Crystal & Space group & System & Method & Result \\
\hline
ScPtNiGa & #186 & - & PBEsol & DOS within ~0.2 eV of EF 0.653 states/eV per atom; arithmetic mean of the Voigt and Reuss shear moduli 47.17 GPa; aggregate Young's modulus Y (VRH) 128.0 GPa; C11 215.1 GPa; C12 136.7 GPa; C13 104.6 GPa \\
HfTiC2 & #129 & neutral native C interstitial, 32-atom cell, μi = μi(pure element) & PET-MAD-S 1.6 (machine-learned potential) & E_f 2.45 eV \\
LiYS2 & #141 & - & PBEsol & C44 31.48 GPa; Poisson's ratio νH in the Hill approximation 0.233; polycrystalline longitudinal elastic wave velocity vl 5.753 km s⁻¹; speed of sound (shear waves, polycrystal) 3.394 km s⁻¹; elastic-constant Debye temperature TD 413.8 K \\
BaIn4Sb2(010) surface & #12 & film 10.2 angstroms in thickness & PBEsol & DOS within ~0.2 eV of EF 0.392 states/eV per atom \\